crystal; system; method; remark; lower limit of log_10[R_uptake(Cu(111))/R_uptake(SiO₂)] at 150 °C; lower limit of log_10[R_uptake(Cu(111))/R_uptake(SiO₂)] at 250 °C; maximum log10 ratio of uptake rates, Cu(111) over SiO₂, at 150 °C (upper bound); maximum log10 ratio of uptake rates, Cu(111) over SiO₂, at 250 °C (upper bound)
clean (111) surface of copper in comparison with amorphous SiO₂ bearing 4.1 OH per square nanometer; "initial uptake of triethylaluminium after the inhibitor (dimethylamino)trimethylsilane (100 Pa; a full layer wherever it stays), precursor pressure at the surface 10 Pa"; transition-state theory on optB88-vdW//r2SCAN+rVV10 (no better than guessing on published processes); "r2SCAN+rVV10 missed its lab check on sticking probabilities; first steps on ideal surfaces, not a film's selectivity; one patch of a glass that a learned potential made; the limits are for a further step that takes 1 s or no time; the slab has a lower form; this approach missed its lab check on selectivity; uptake on Cu(111) may be too high; uptake on SiO2 may be too high"; 16.3; 13.7; 18.2; 16.2